{"formula": "polar orthorhombic (Pca21) ZrO2 with Nd on 6.25% of the cation sites and compensating vacancies on 1.56% of the O sites", "case": "(111) film at +2% biaxial strain, one quasi-random Zr30Nd2O63 cell, uniform polarization reversal through the tetragonal structure", "xc": "r2SCAN+rVV10", "remark": "the tetragonal structure is distorted; 4f levels left out", "transition-state cell volume normalized per cation site [Å³]": 35.08, "calculated energy gap (at the transition state) [eV]": 3.83}
{"formula": "second intermediate in the aqueous cleavage of the Si-N bond of Si(OH)3-NHSi(OH)3 (a cluster model of silicon nitride) by HO2⁻ (keeping its O-O bond)", "case": "3 further explicit waters, etchant at 1 mol/L, associative path; at this point: adduct", "xc": "ωB97M-V/SMD//B3LYP-D4", "Wiberg bond index (WBI) for the Si-N bond to the departing group": 0.41, "IAO partial charge of the central Si [e]": 1.84, "IAO-derived partial atomic charge on the N being displaced [e]": -0.97}